Simulation summary

compound & system & functional & remark & result \\
\hline
amorphous InGaZnO$_{4}$ cooled from the melt at 3 K/ps & Ga atom (bonded to 4 O at 1.81 to 1.88 Å), quenched structure 2, no defects & r2SCAN & such values missed their lab check; a learned potential made the glass & nuclear quadrupole coupling constant C_Q of ⁷¹Ga 18.4 MHz; EFG asymmetry parameter η 0.62 \\
amorphous Ga$_{2}$O$_{3}$ & Ga atom (bonded to 5 O; 3.43 Å from the defect) at an O vacancy (charge 0; the missing O was bonded to 3 Ga; nearest metals Ga at 1.3 Å, Ga at 1.8 Å, Ga at 1.9 Å, Ga at 3.2 Å and Ga at 3.4 Å) & r2SCAN & such values missed their lab check; a learned potential made the glass; includes a lasting rearrangement of the glass & nuclear quadrupole coupling constant C_Q of ⁷¹Ga -15.4 MHz; EFG asymmetry parameter η 0.18 \\
a-GaZnO (Ga:Zn = 5:1) & Ga atom (bonded to 5 O; 3.66 Å from the defect) at interstitial H (charge -1; as a hydroxyl; nearest metals Ga at 2.4 Å, Ga at 2.6 Å, Ga at 2.6 Å, Ga at 2.8 Å and Zn at 2.8 Å) & LAK on r2SCAN geometries & such values missed their lab check; a learned potential made the glass; it may ionize in a larger cell; metals trap two of the electrons, and in HSE06 such forms are almost never as stable as charge +1; includes a lasting rearrangement of the glass & nuclear quadrupole coupling constant C_Q of ⁷¹Ga 18.3 MHz \\
a-InGaO (In:Ga = 1:5) & Ga atom (bonded to 5 O; 2.76 Å from the defect) at interstitial H (charge -1; as a hydroxyl; nearest metals Ga at 2.5 Å, In at 2.5 Å, Ga at 2.5 Å, Ga at 2.8 Å and In at 2.9 Å) & LAK on r2SCAN geometries & such values missed their lab check; a learned potential made the glass; metals trap two of the electrons, and in HSE06 such forms are almost never as stable as charge +1 & nuclear quadrupole coupling constant C_Q of ⁷¹Ga 22.3 MHz \\
amorphous InGaZnO_x (In/Ga/Zn molar ratio 1/4/1) & Ga atom (with a share of the trapped electrons; neighbours O at 1.96, 1.96 and 1.96 Å; nearest metal In at 2.67 Å; 1.53 Å from the defect) at an O vacancy holding one H (charge -1; as H on metal; the missing O was bonded to 1 In and 2 Ga; nearest metals Ga at 1.5 Å, In at 1.6 Å, Ga at 2.3 Å, Ga at 3.3 Å and Zn at 3.6 Å) & HSE06 on r2SCAN geometries & such values missed their lab check; a learned potential made the glass; metals trap two of the electrons, and in HSE06 such forms are almost never as stable as charge +1 & nuclear quadrupole coupling constant C_Q of ⁷¹Ga -17.5 MHz; EFG asymmetry parameter η 0.32 \\
amorphous InGaZnO_x (In/Ga/Zn molar ratio 10/1/1) & Ga atom (bonded to 5 O at 1.87 to 2.06 Å), quenched structure 3, no defects & r2SCAN with semicore states & such values missed their lab check; a learned potential made the glass & nuclear quadrupole coupling constant C_Q of ⁷¹Ga 9.7 MHz \\
amorphous InGaZnO_x (In/Ga/Zn molar ratio 2/1/1) & Ga atom (bonded to 4 O; to 5 O without the defect; 3.55 Å from the defect) at an O vacancy holding two H (charge +2; as one H on metal and a hydroxyl; the missing O was bonded to 2 Ga and 1 Zn; nearest metals Ga at 1.8 Å, Ga at 1.9 Å, Zn at 2.1 Å, Ga at 2.5 Å and Ga at 3.7 Å) & LAK on r2SCAN geometries & such values missed their lab check; a learned potential made the glass & nuclear quadrupole coupling constant C_Q of ⁷¹Ga 20.5 MHz \\
amorphous In-Ga-Zn oxide (In:Ga:Zn = 1:3:2) & Ga atom (bonded to 5 O; 3.39 Å from the defect) (the lower in coupling of 2 such) at interstitial H (charge +1; as a hydroxyl; nearest metals Ga at 2.5 Å, Zn at 2.7 Å, In at 2.8 Å, Ga at 3.4 Å and Ga at 3.4 Å) & r2SCAN & such values missed their lab check; a learned potential made the glass & nuclear quadrupole coupling constant C_Q of ⁷¹Ga -18.6 MHz; EFG asymmetry parameter η 0.50 \\
amorphous InGaZnO_x (In/Ga/Zn molar ratio 4/2/3) & Ga atom (bonded to 5 O; to 4 O without the defect; 3.52 Å from the defect) at an O vacancy holding two H (charge +2; as one H on metal and a hydroxyl; the missing O was bonded to 4 In; nearest metals In at 2.1 Å, In at 2.3 Å, In at 2.6 Å, In at 2.6 Å and In at 3.3 Å) & r2SCAN & such values missed their lab check; a learned potential made the glass & nuclear quadrupole coupling constant C_Q of ⁷¹Ga -22.4 MHz; EFG asymmetry parameter η 0.59 \\